Calculated properties

Ti2WMoC3 [P1, #1], Hf substitutional on Ti (HfTi) (site 2 of 2), 1/8 substitution
functional: HSE06 hybrid DFT
near-Fermi-level density of states (DOS, window half-width ≈ 0.4 eV): 0.289 states/eV per atom